Calculated properties

We ran r2SCAN+rVV10 on Pd on Cd's site in zinc-blende CdTe (F-43m) and found that its nearest-neighbour distance d_NN of Pd (neighbour: Te), charge -2 is 2.62 Å and its off-center distance of the Pd dopant, charge state -2 is 0.05 Å.